First-principles data

When Ca on Al's site next to Ga on Al's site in wurtzite AlN [P63mc] (charge 0, spin 1/2, about C1 symmetry, nucleus: Al with 4 N at 1.86 to 1.90 Å, 1.9 Å from the atom with the most spin) is calculated with r²SCAN on HSE06 geometries, the ²⁷Al quadrupolar coupling constant is 5.56 MHz and the site spin magnetisation (Voronoi-cell integration) is -0.005 electrons.

We ran DFT-HSE06 on C on O's site next to C on O's site in α-Al2O3 [R-3c] (charge -1, spin 1/2, about C1 symmetry, nucleus: Al with 5 O at 1.87 to 2.05 Å and 1 C at 1.92 Å, 2.76 Å from the atom with the most spin) and found that its ²⁷Al quadrupolar coupling constant is -9.92 MHz, its asymmetry of the EFG tensor is 0.47, its site spin magnetisation (Voronoi-cell integration) is 0.048 electrons, its Ns↑ − Ns↓ in the atom's PAW sphere is 0.019 electrons, its site-projected net spin of p character (PAW sphere) is 0.020 electrons and its d-orbital spin population in the atom's PAW sphere is 0.006 electrons.